Calculated properties

| Compound | Space group | Method | Hole effective mass mh* harmonically averaged over directions [m_e] | Voigt–Reuss–Hill shear modulus [GPa] | Young's modulus E in the Hill approximation [GPa] | ν_VRH | vL (polycrystal) [km s⁻¹] |
|---|---|---|---|---|---|---|---|
| orthorhombic MgHgS2 | Pmn21, no. 31 | GGA-PBEsol | 0.854 | 18.28 | 49.54 | 0.355 | 3.857 |